Simulation summary

At the r2SCAN level, the (100) face of cubic AuTi6Sb (Pm-3) shows a surface energy of 1.78 J/m2.
According to r2SCAN, the (210) face of cubic IrAsSe (P213) (remark: may be polar) has a surface energy of 1.70 J/m2.
According to r2SCAN, the (102) face of tetragonal ZnCdMg2O4 (I-42m) has a surface energy of 1.25 J/m2.
According to r2SCAN, the (110) face of tetragonal InHfRh2 (I4/mmm) has a surface energy of 2.08 J/m2.